compound	space group	case	method	remark	isotropic ³¹P hyperfine coupling constant [MHz]	³¹P anisotropic hyperfine coupling constant b (A∥ = a + 2b) [MHz]
zinc-blende gallium phosphide	F4̄3m, No. 216	H interstitial (Hᵢ), charge 0, spin 1/2, about C3v symmetry, nucleus: P with 4 Ga at 2.36 Å, 5.96 Å from the atom with the most spin, mean of 3 alike	DD-PBE0 on HSE06 geometries	this charge is never the stable one; the isotropic part lacks core polarization	28.9	3.86